DFT results

At the DFT (PBEsol) level, an Al dopant on a Sn site in rutile SnO2 (space group #136) (charge state q = 0, spin S = 1/2) shows a d_Al–O (6 nearest O) of 1.96 Å.